With r2SCAN+rVV10, we obtain for the etch step (*O)4Si + HF(g) + NH3(g) → (*O)3SiF + *OH + NH3(g) (HF breaking the Si-O back bond, with NH3 as the proton's relay) on bare α-quartz SiO2(0001), closed by siloxane bridges (cell area 1.44 nm²) (remark: one edge is a state of the slab's back) an E_HOMO − E_vac of the slab before reaction of -8.78 eV and a lowest unoccupied level of the slab relative to the vacuum level before reaction of -2.26 eV.